Calculated properties

1. OH-terminated amorphous SiO2 (4.1 OH nm⁻²), tris(acetylacetonato)ruthenium adsorbed on a full inhibitor layer of bis(dimethylamino)dimethylsilane (bound by SiMe2(NMe2)2 + H* → SiC4H12N* + C2H7N; 2.1 per nm²), surface cell area 1.45 nm², p = 10 Pa: transition-state theory on r2SCAN+rVV10 (remark: not checked against measurements; crowded by its periodic images; one patch of a glass that a learned potential made; the slab has a lower form; with estimated vibrations) lg θeq for molecular adsorption at 250 °C, with no reactions considered -7.6